Within r²SCAN, Zn substituting for Bi in YBiO₃ (space group C2/c) (site fraction 1/8) is found to have a total magnetic moment per cell of 1 Bohr magnetons and a highest spin magnetic moment among all atomic sites of 0.299 Bohr magnetons.
Within r²SCAN+D3(BJ), Ta substituting for Mo in Nb₂Mo₂O₁₁ (space group R-3m) (site fraction 1/4) is found to have a total magnetic moment per cell of 1 Bohr magnetons and a highest spin magnetic moment among all atomic sites of 0.457 Bohr magnetons.
Within GGA-PBEsol, N substituting for O (site 1 of 3) in SiO2 (space group I41/amd) (6.25% N) is found to have a total magnetic moment per cell of 1 Bohr magnetons and a highest spin magnetic moment among all atomic sites of 0.553 Bohr magnetons.
Within r²SCAN+rVV10, Mn substituting for Ta in NiTa₂O₆ (space group P4₂/mnm) (site fraction 1/8) (remark: doubtful: the moment doesn't fit the electron count, so bands are partly filled on this k-mesh) is found to have a total magnetic moment per cell of 10.79 Bohr magnetons and a highest spin magnetic moment among all atomic sites of 2.674 Bohr magnetons.